Computed values

copper silver antimonide (Cu4AgSb) in F-43m | r2SCAN | 400–700 nm absorption cross section per volume of a sphere in water in the small-particle limit: 16 μm²/μm³ | 700–1350 nm absorption cross section per volume of a sphere in water in the small-particle limit: 2.5 μm²/μm³
HoGdH2I4 in P-6m2 | r2SCAN+rVV10 | net magnetic moment excluding Ho 4f moments: 0.00 μB per formula unit
intermetallic Pt7Sn in Fm-3m | r2SCAN | electronic density of states at the Fermi level N(E_F): 1.17 per eV per atom
Y2CrCoSi2C in Cm | r2SCAN | formation energy: -0.6 eV atom⁻¹
intermetallic LaYGa2Al2 in P-3m1 | r2SCAN | 400–700 nm absorption cross section per volume of a sphere in water in the small-particle limit: 14 μm²/μm³ | 700–1350 nm absorption cross section per volume of a sphere in water in the small-particle limit: 6.1 μm²/μm³
intermetallic TiPtZn2 in P21/m | r2SCAN | λ at the reflectance dip: 390 nm | reflectance at the dip: 43 %
intermetallic Ca2Mg3Pd2 in C2/m | r2SCAN | real dielectric function ε_1(633 nm): -12 | Im(ε) at 633 nm: 6.3
intermetallic TaPd2Au2 in C2/m | r2SCAN | real dielectric function ε_1(633 nm): 7.3 | Im(ε) at 633 nm: 27
rhodium germanide (RhGe) in Pnma | r2SCAN | electronic density of states at the Fermi level N(E_F): 0.46 per eV per atom
Ca2LaZn4Si4 in Immm | r2SCAN | resistivity × MFP, worst axis: 53.3 ×10⁻¹⁶ Ω m²
intermetallic CuAg2Au in P4mm | r2SCAN | first-neighbor distance r(Cu–Au): 2.66 Å | first-neighbor distance r(Cu–Ag): 2.69 Å | minimum Ag–Ag interatomic distance: 2.89 Å
cesium lithium antimonide (CsLi2Sb) in Pmmn | r2SCAN+rVV10 shifted to the HSE06 gap | n (E ∥ a, λ = 589 nm): 2.85 | index of refraction along b at a wavelength of 589 nm: 3.23 | refractive index along the c axis at 589 nm: 3.06
Rb3MnSc3S8 in R-3m | r2SCAN+rVV10 | mean Bader basin volume V_Bader of Rb: 26.4 Å^3 | mean Bader basin volume V_Bader of Mn: 9.7 Å^3 | mean Bader basin volume V_Bader of Sc: 10.1 Å^3 | mean Bader basin volume V_Bader of S: 29.6 Å^3
magnesium gold aluminum germanide (Mg3AuAl3Ge2) in P-62m | r2SCAN | plasma energy: 3.42 eV | r.m.s. Fermi speed: 6.39 ×10⁵ m/s | ρλ: 27.9 ×10⁻¹⁶ Ω m² | lowest Drude plasma frequency: 3.35 eV | plasma frequency along the direction where it is highest: 3.55 eV | electrical resistivity times electron mean free path (ρ·λ) for transport along the best axis: 27.3 ×10⁻¹⁶ Ω m²
Y3Rh3InSn2 in Amm2 | r2SCAN | first-neighbor distance r(Rh–Sn): 2.72 Å | first-neighbor distance r(Rh–In): 2.78 Å | first-neighbor distance r(Y–Rh): 2.94 Å
yttrium gallium sulfide (Y6GaS5) in C2/m | r2SCAN | L*: 66 | a*: 3 | CIELAB b*: 6 | C*_ab: 6